An In atom (bonded to 5 O at 2.05 to 2.20 Å) in amorphous InGaZnO4 (defect-free, quenched sample 3) was studied in r²SCAN (remark: such values missed their lab check, which had only other elements; a learned potential made the glass), where its C_Q(¹¹⁵In) equals 168 MHz and its EFG asymmetry parameter η equals 0.73.
Within r²SCAN, an In atom (bonded to 5 O; 2.67 Å from the defect) at interstitial H (charge +1; as a hydroxyl; nearest metals Zn at 2.5 Å, In at 2.7 Å, In at 2.7 Å, In at 2.7 Å and Zn at 2.9 Å) in amorphous oxide with a metal composition of In:Ga:Zn = 2:1:3 (remark: such values missed their lab check, which had only other elements; a learned potential made the glass; includes a lasting rearrangement of the glass) is found to have a C_Q(¹¹⁵In) of -291 MHz and an EFG asymmetry parameter η of 0.65.
Within r²SCAN, an In atom (bonded to 6 O; 3.21 Å from the defect) at interstitial H (charge +1; as a hydroxyl; nearest metals In at 2.5 Å, In at 2.5 Å, In at 2.7 Å, In at 2.8 Å and In at 2.9 Å) in amorphous In2O3 (a-In2O3) (remark: such values missed their lab check, which had only other elements; a learned potential made the glass; the sign means little, as η is near 1) is found to have a C_Q(¹¹⁵In) of -118 MHz and an EFG asymmetry parameter η of 0.91.
An In atom (bonded to 5 O; 2.46 Å from the defect) at interstitial H (charge -1; as H on metal; nearest metals In at 1.8 Å, In at 2.2 Å, Zn at 2.4 Å, In at 2.5 Å and In at 3.1 Å) in amorphous oxide with a metal composition of In:Ga:Zn = 4:2:3 was studied in r²SCAN (remark: such values missed their lab check, which had only other elements; a learned potential made the glass; usually not the lowest form at this charge), where its C_Q(¹¹⁵In) equals 251 MHz and its EFG asymmetry parameter η equals 0.51.